{"formula": "Ca4SrZn5", "sg": "P4/mmm", "xc": "r²SCAN", "Zn 3d orbital occupancy per atom": 10, "centre of gravity of the occupied Zn 3d states with respect to the Fermi energy [eV]": -7.17}
{"formula": "KCdBO3", "sg": "P63/mmc", "xc": "r2SCAN + SOC", "spin splitting of the valence band [meV]": 0.00, "coefficient α of the SOC-induced valence-band spin splitting [eV Å]": 0.00, "CB spin splitting [meV]": 0.00, "linear spin-splitting coefficient of the conduction band [eV Å]": 0.00}